HSE06 run on VRu2Ga in Fm-3m, cubic, (110) slab, 6.3 Å film finished: vacuum work function = 4.6 eV
r2SCAN+SOC run on Nb6VPd in I4/mmm, tetragonal, (100) slab, 11.4 Å film finished: vacuum work function = 4.4 eV
HSE06 run on ScZr4N4 in I4/m, tetragonal, (001) slab, 9.1 Å film finished: vacuum work function = 2.5 eV
r2SCAN+SOC run on ScAuIn in P-6m2, hexagonal, (11-20) slab, 11.6 Å film finished: vacuum work function = 4.3 eV
PBEsol run on GdNi4As2 in P42/mnm, (100) surface, 3.6 Å film finished: vacuum work function = 4.6 eV
r2SCAN+SOC run on Sr2CuSi in R3m, (11-20) surface, 10.4 Å film finished: vacuum work function = 2.8 eV
PBEsol run on CeRh2Sn2 in P4/nmm, tetragonal, (100) slab, 6.6 Å film finished: vacuum work function = 3.9 eV
r2SCAN run on TiTa2Mo in Immm, orthorhombic, (010) slab, 6.9 Å film finished: vacuum work function = 4.8 eV
PBEsol run on Cu4Al, thin film exposing the (110) face, about 12 Å thick ({210} on the underlying cubic axes), with Ir for the outermost Cu finished: vacuum work function = 4.8 eV
LDA run on ZrPdIn2 in Cmcm, orthorhombic, (110) slab, 8.1 Å film finished: vacuum work function = 3.7 eV
r2SCAN run on Cu2Sb3 in R-3c, rhombohedral, (10-11) slab, 11.2 Å film finished: vacuum work function = 4.5 eV
r2SCAN run on Pd4NiIn5 in P4/mmm, (110) surface, 9.0 Å film finished: vacuum work function = 4.5 eV